Computed values

According to MACE-MPA-0+D3(BJ) (machine-learned potential), a sheet of WMoS2Se2 (Cm) (1 layer) has an energy of cleavage of 0.5 J m⁻².

At the rev-vdW-DF2 level, a sheet of 3R-WS2 (R3m) (2 layers) shows an energy of cleavage of 0.4 J m⁻².

At the PBE+D3(BJ) level, a 2D slab of HfSSe (C2/m) (2L) shows an energy of cleavage of 0.4 J m⁻².